First-principles data

Formula, Symmetry, Method, Result
Fe₂Zn₃, "I4/mmm, No. 139", r2SCAN meta-GGA, second-highest principal plasma energy divided by the highest 1; flat-surface solar absorptance 35 %; luminous transmittance in daylight (10 nm film) 25 %; −ε′/ε″ (633 nm) 0.14; optical reflectivity at a wavelength of 633 nm 55 %; absolute reflectance anisotropy between polarizations at 633 nm 12 points
Mg3Ag6Zn, P21/m, r2SCAN meta-GGA, second-highest principal plasma energy divided by the highest 0.91; flat-surface solar absorptance 17 %; luminous transmittance in daylight (200 nm film) 0.00 %; −ε′/ε″ (555 nm) 1.13; optical reflectivity at a wavelength of 555 nm 69 %; absolute reflectance anisotropy between polarizations at 555 nm 5 points
Hf4CoGa, P4/nbm, r2SCAN meta-GGA, second-highest principal plasma energy divided by the highest 0.66; flat-surface solar absorptance 40 %; luminous transmittance in daylight (200 nm film) 0.00 %; −ε′/ε″ (555 nm) 0.07; optical reflectivity at a wavelength of 555 nm 52 %; absolute reflectance anisotropy between polarizations at 555 nm 2 points
Pd₂SnSe₃, "P3̄m1, No. 164", r2SCAN+rVV10, second-highest principal plasma energy divided by the highest 1; flat-surface solar absorptance 40 %; luminous transmittance in daylight (10 nm film) 20 %; −ε′/ε″ (633 nm) 0.00; optical reflectivity at a wavelength of 633 nm 58 %; absolute reflectance anisotropy between polarizations at 633 nm 1 points
ordered Hf₀.₂Ti₀.₈Te₂, "P3̄m1, No. 164", r2SCAN+rVV10, second-highest principal plasma energy divided by the highest 1; flat-surface solar absorptance 56 %; luminous transmittance in daylight (10 nm film) 46 %; −ε′/ε″ (633 nm) 0.00; optical reflectivity at a wavelength of 633 nm 37 %; absolute reflectance anisotropy between polarizations at 633 nm 7 points
Mn₅C₂, "C2/c, No. 15", r2SCAN+rVV10, second-highest principal plasma energy divided by the highest 0.90; flat-surface solar absorptance 44 %; luminous transmittance in daylight (10 nm film) 22 %; −ε′/ε″ (1550 nm) 0.00; optical reflectivity at a wavelength of 1550 nm 63 %; absolute reflectance anisotropy between polarizations at 1550 nm 2 points
Y₅Ge₃C, "P6₃/mcm, No. 193", r2SCAN meta-GGA, second-highest principal plasma energy divided by the highest 0.38; flat-surface solar absorptance 54 %; luminous transmittance in daylight (200 nm film) 0.00 %; −ε′/ε″ (555 nm) 0.00; optical reflectivity at a wavelength of 555 nm 44 %; absolute reflectance anisotropy between polarizations at 555 nm 10 points
BaIn₂Al₂, "I4/mmm, No. 139", r2SCAN meta-GGA, second-highest principal plasma energy divided by the highest 1; flat-surface solar absorptance 38 %; luminous transmittance in daylight (200 nm film) 0.00 %; −ε′/ε″ (555 nm) 0.14; optical reflectivity at a wavelength of 555 nm 61 %; absolute reflectance anisotropy between polarizations at 555 nm 6 points